When Bi1 Pd2 Te1 (No. 187) is calculated with r²SCAN+rVV10, the mass density is 10.43 g/cm³, the ΔE vs. competing phases is -7 meV per atom, the cohesive energy of the solid is 3.85 eV atom⁻¹ and the D(EF) is 0.46 per eV per atom.